At the PBEsol level, SnGe2Si3N8 (Pm) shows an effective mass of electrons of 0.35 m0.
According to PET-MAD-S 1.6 (machine-learned potential), Co2SbAsS2 (P21) (+1.6% biaxial strain parallel to (001), zero out-of-plane strain) has a strain-induced change in total energy of 7.802 meV atom⁻¹ and an average in-plane stress (tensile positive) of 4.848 GPa.